[r2SCAN+rVV10] (001)-oriented polar orthorhombic Hf0.5Zr0.5O2 (space group Pca2_1) between short-circuited (110)-oriented molybdenum electrodes, 8 cation planes thick, ordered alloy, bcc Mo strained to fit the film, abrupt single-domain model, polarization counted from cubic fluorite, with 1/2 O removed for each outermost cation at its top interface, polarized away from the top interface (remark: not checked against measurements): out-of-plane polarization change ΔPz from cubic fluorite to the film-center structure at zero field = 55.0 μC/cm2, electric flux density at the center of the film = 54.9 μC/cm2, perpendicular strain ε⊥ at the centre of the film, measured from bulk with the same in-plane lattice = -0.1 %, average out-of-plane polar displacement of cations relative to anions in the bulk = 0.29 Å